DFT results

1. reaction AlH3(N(CH3)3)* → AlH3* + N(CH3)3* on Al-terminated Al3Ti(110) precovered with 17.1 Al per nm², surface cell area 1.4 nm²: optB88-vdW//rev-vdW-DF2 (remark: the same calculation in rev-vdW-DF2 missed its lab check on clean surfaces' barriers) reaction barrier measured from the adsorbed reactant 0.75 eV, TS energy vs. gas-phase reactant -0.11 eV, transition-state energy relative to that on the clean surface, both referenced to the gas phase 0.73 eV
2. unmodified nickel (111), ordered monolayer of the carboxylic acid C7HF5O2 (R-COOH → RCOO* + ½ H2, R = pentafluorophenyl), surface density 2.75 molecules per nm², 1 in each cell: rev-vdW-DF2 (remark: this kind of calculation missed its lab check; such changes were mostly too negative) overlayer-induced change in work function ΔW 0.16 eV
3. hexagonal wurtzite Al0.86Sc0.14N(0001) slab between the Ta-terminated (111) surfaces of two TaN electrodes shorted together, 8-cation-layer film, minority cations ordered in zigzag chains, rocksalt TaN electrodes strained to the film lattice, monodomain with sharp interfaces, at the contact where P points toward the electrode: r²SCAN+rVV10 (remark: not checked against measurements; an electrode reconstructed) Al(film)–N(electrode) contacts per unit interface area 1.6 per nm², d_min(Al_film–N_electrode) 1.89 angstrom, average Al(film)–N(electrode) bond length 1.89 angstrom, N(film)–Ta(electrode) contacts per unit interface area 1.6 per nm², d_min(N_film–Ta_electrode) 2.47 angstrom, average N(film)–Ta(electrode) bond length 2.47 angstrom
4. interstitial F in amorphous In-Ga-Zn oxide (In:Ga:Zn = 2:1:3), at a site where it rests at charge -1 as a fluoride ion, with F bonded to Zn at 2.09 Å, In at 2.27 Å, In at 2.37 Å, Fermi level at the conduction band minimum, against ½F2: HSE06 (relaxed in HSE06) (remark: a learned potential made the glass; not checked against measurements; one site in one model) E_form, charge state -1 -3.23 eV
5. phosphorus vacancy in the vicinity of the interface between a pseudomorphic In0.5Ga0.5P layer and GaAs(001), distance into In0.5Ga0.5P from interface 1: 6.3 Å, first coordination shell of 2 Ga and 2 In: HSE (remark: one site in one model; one charge is only metastable; includes a wider rearrangement of the stack; this method missed its lab check; includes rebonding) ΔQ (-1/-3) 14.8 amu^½ Å
6. amorphous In-Ga-Zn-O (In:Ga:Zn = 4:1:1), O atom (bonded to 2 In and 2 Ga; 3.96 Å from the defect) at an O vacancy holding two H (charge 0; as two H on metals; the missing O was bonded to 3 In and 1 Zn; nearest metals In at 2.2 Å, Zn at 2.2 Å, In at 2.3 Å, In at 2.5 Å and Ga at 3.2 Å): r²SCAN (remark: such values missed their lab check; a learned potential made the glass; the sign means little, as η is near 1) oxygen-17 quadrupolar coupling C_Q -3.54 MHz, EFG asymmetry parameter η 0.96
7. chlorinated α-Al2O3(0001), with 5.1 terminal Cl and 5.1 bridging OH per nm², C atom (in C9H24HfN3; bonded to 3 H and N; one of 3 alike) of the adsorbed product of the step O-H* + Hf(NEtMe)4 → O-Hf(NEtMe)3* + HNEtMe, coverage 0.73 per nm²: r²SCAN+rVV10 (remark: the product may have lower forms) C–H bond length 1.09 angstrom, C–N bond length 1.48 angstrom, perpendicular height above the outermost heavy atom of the adsorbate-free substrate -0.1 angstrom
8. amorphous In-Ga-Zn-O (In:Ga:Zn = 3:2:1), O atom (bonded to 1 In, 1 Ga and 2 Zn; to 1 Ga and 2 Zn without the defect; 2.85 Å from the defect) at an O vacancy holding one H (charge -1; as H on metal; the missing O was bonded to 1 In, 1 Ga and 1 Zn; nearest metals In at 1.7 Å, Ga at 1.8 Å, Ga at 2.7 Å, Ga at 3.1 Å and In at 3.7 Å): LAK on r²SCAN geometries (remark: such values missed their lab check; a learned potential made the glass; metals trap two of the electrons, and in HSE06 such forms are almost never as stable as charge +1; includes a lasting rearrangement of the glass) oxygen-17 quadrupolar coupling C_Q -1.39 MHz
9. the reaction Si2H6* → SiH3SiH2* + H* on Ru/Si-terminated CsCl-type RuSi(110) precovered with 7.2 Cl per nm², 0.97 nm² cell: RPBE//rev-vdW-DF2 (remark: not checked against measurements; the surface itself rearranges; the layer rearranges into a higher form than its reference, and a lower one may exist; an adsorbate has partly split) reaction energy with each species adsorbed separately 0.69 eV
10. Pd in place of one Ti atom 1.3 Å below the Si-terminated C49-TiSi2(021) surface, axes a < c < b, Pd relaxes off the site: RPBE on rescaled rev-vdW-DF2 geometries (remark: the same calculation in rev-vdW-DF2 missed its lab check on pure metals; the real surface would probably be partly covered by its own adatoms) formation energy of substitutional Pd on the Ti site (referenced to the elemental solids) 1.24 eV, segregation energy relative to the equivalent site 4.5 Å below the surface (negative if this site is favored) -1.07 eV
11. 2H-WSe2 (P63/mmc), Cl on Se's site next to Cl on Se's site, 2H polytype, at the measured lattice, charge -1, C2v but nearly D3h symmetry, local vibrational mode: the only one, in a phonon gap: HSE (remark: its lab check passed, but had no case like this) harmonic wavenumber 157 cm-1
12. protonolysis reaction GeH4(g) + HN(CH3)2(g) → GeH3N(CH3)2(g) + H2(g): ωB97X-D3(BJ) Ge-N bond length in the first product (bond formed by the reaction) 1.84 angstrom, first-product Mayer bond order for the newly created Ge–N bond 1.00, Hirshfeld charge q(Ge) in the first product 0.33 e, length of the new H-H bond in the second product 0.76 angstrom, Mayer bond order of the newly formed hydrogen–hydrogen bond in the second product 1.00
13. Pt2Si (I4/mmm), fully relaxed (011)[11-1] shear deformation: GGA-PBEsol (remark: past the peak, where the crystal may have given way) true shear stress τ at γ = 5.7% -3.36 GPa
14. bixbyite In2O3 (Ia-3), nitrogen-aluminum pair (N_O–Al_In), charge +2, spin 1/2, on the In site with 6 O at a mean 2.19 Å, about C1 symmetry, nucleus: In with 5 O at 2.16 to 2.19 Å and 1 N at 2.53 Å, 2.53 Å from the atom with the most spin: PBEsol on HSE06 geometries (remark: the isotropic part lacks core polarization) A_iso(¹¹⁵In) -94.5 MHz, axial hyperfine parameter b for indium-115 (with A∥ = a + 2b) -1.82 MHz
15. Ti(CH3CH(CH3)O)4 + N2H4 → Ti(CH3CH(CH3)O)3(NH2NH) + CH3CH(CH3)OH (gas phase): transition-state theory with Eckart tunneling on r²SCAN-D4//ωB97X-D3(BJ) (remark: the same calculation in ωB97M-V missed its lab check on rates) decadic logarithm of the reaction rate constant in cm³ per molecule per second at 100 °C in the high-pressure limit -19.1, decadic logarithm of the reaction rate constant in cm³ per molecule per second at 200 °C in the high-pressure limit -18.3, decadic logarithm of the reaction rate constant in cm³ per molecule per second at 300 °C in the high-pressure limit -17.7, decadic logarithm of the reaction rate constant in cm³ per molecule per second at 400 °C in the high-pressure limit -17.3
16. reaction Mo(CH2CHCH2)Cp(CO)2(g) + 1/5 NH3(g) → Mo(s) + 13/5 CH2CCH2(g) + 1/5 HCN(g) + 2 CO(g): RPBE//rev-vdW-DF2 (remark: this method missed its lab check, putting depositions too far uphill) reaction energy from total electronic energies 4.95 eV, ΔG_rxn (200 °C, each gas at 1 bar) 1.70 eV, ΔG_rxn (300 °C, each gas at 1 bar) 1.10 eV, ΔG_rxn (400 °C, each gas at 1 bar) 0.50 eV
17. reactant adduct in the vapor-phase protolysis step RuOF4 + H2O2 → RuO(OOH)F3 + HF, 2S+1 = 1: PW6B95-D3(BJ)//ωB97X-D3(BJ) (ωB97X-V for some structures) (remark: not checked against measurements) enthalpy relative to the separated reactants at 298 K -46.0 kJ/mol
18. amorphous In-Zn mixed oxide with a molar In-to-Zn ratio of 5:1, In atom (bonded to 5 O; 2.84 Å from the defect) at interstitial H (charge +1; as a hydroxyl; nearest metals In at 2.6 Å, In at 2.7 Å, In at 2.7 Å, In at 2.8 Å and In at 2.8 Å): HSE06 on r²SCAN geometries (remark: such values missed their lab check, which had only other elements; a learned potential made the glass) C_Q(¹¹⁵In) -214 MHz
19. ordered AlSb0.125As0.875 (F-43m), silver interstitial (Ag_i), alloy with an ordered atomic arrangement: DD-RSH-CAM (remark: a lower state may be missing; this method missed its lab check) most positive stable charge 1 e, lowest value of q among the stable charge states 0.00 e
20. As dangling bond (backed by one Al, one Ga and one In) with added SH near the interface of Al2O3 on As-terminated In0.5Ga0.5As(001), 1.1 Å below the upper Al2O3/As-terminated In0.5Ga0.5As(001) interface (interface 1), in the In0.5Ga0.5As: r²SCAN (remark: one site in one model; shallow levels aren't counted; a lower structure may be missing; the passivant doesn't stay bonded at the defect; the defect moves or rebonds away from this site) stable charge state for E_F from E_V to E_C in In0.5Ga0.5As 0.00 e
21. O-site vacancy in 2:1 In:Zn amorphous oxide (cation atomic ratio), mean of 4 O sites each with 4 In nearest neighbours, E_F = E_CBM, ½O2 reference: HSE (remark: a learned potential made the glass; not checked against measurements) E_form, charge state +2 1.64 eV
22. a Si dangling bond (backed by two Si and one O) near the interface of HfSiO4 on Si(001), 0.6 Å into the Si from interface 2, the lower (001) face of Si against HfSiO4, total charge 0, reaction: Si-H + H′2 → Si-H′ + HH′: r²SCAN+rVV10 (remark: one path at one site in one model; the same calculation in HSE06 missed its lab check) energy barrier from the initial state to the transition state 2.04 eV, E_TS − E_FS 2.04 eV, ΔE_rxn -0.01 eV
23. Mn_6 cluster on the clean W-terminated WC(0001) surface, most stable isomer lying flat on the surface: r²SCAN+rVV10 shortest Mn-Mn distance in the cluster 2.74 angstrom, shortest adsorbate–W(surface) distance 2.65 angstrom, Bader charge transfer from the cluster to the support (positive when the cluster loses electrons) 0.77 e, net Hirshfeld spin moment of the cluster 8.8 Bohr magnetons, E_adh, frozen free-cluster reference (positive = bound) 14.61 eV
24. (-111) surface of monoclinic HfO2, hydroxylated with 2.3 terminal and 2.3 bridging OH per nm², reaction O-H* + GeF4 → O-GeF3* + HF (first ligand exchange), 1.31 nm² supercell: r²SCAN+rVV10 E_HOMO − E_vac of the slab after the reaction step with any gaseous product removed -7.61 eV, E_LUMO of the reacted slab vs. vacuum (any gas-phase product removed) -2.81 eV, post-step minus pre-step surface dipole moment per cell (outward positive, any released gas excluded) -0.42 e Å